## Li2GeF6 in P321
r2SCAN results
formation energy per atom: -2.96 eV per atom

## Li2MgRu in Fm-3m
r2SCAN results
formation energy per atom: 0.30 eV per atom

## SbOCl in P21/c
r2SCAN+rVV10 results
formation energy per atom: -1.31 eV per atom
experimental value: SbOCl (monoclinic, P21/c): formation enthalpy = -380 kJ/mol, or -1.31 eV/atom (298 K)

## La3Tl in Pm-3m
r2SCAN results
formation energy per atom: -0.32 eV per atom